Simulation summary

Crystal; Space group; Case; Theory; CBM depth below vacuum [eV]
(010) BiCaO₃ surface; P2₁/c; 6.0-Å-thick slab; r²SCAN+D3(BJ); 4.35
Sc₂Se₃; R-3m; free-standing 2D crystal, 1L; TASK; 4.50
(010) O₄SiSn surface; Cmmm; 6.4-Å-thick slab; DFT (PBEsol); 5.89
(100) Ge₂Sn surface; Imma; H-capped slab of thickness 8.4 Å; optB88-vdW; 3.92
ScSe₂; -; substitutional titanium on the scandium site (TiSc) in a sheet, 1 of 12 replaced; HSE06 hybrid DFT; 4.80
(100) STe₄Zn₅ surface; Imm2; 4.2-Å-thick slab; DFT-LDA; 3.15
(11-20) BaLiP surface; P6₃/mmc; 6.7-Å-thick slab; WC; 2.78
(100) CaSrTe₄ surface; P4/nbm; 10.3-Å-thick slab; HSE06 hybrid DFT; 3.60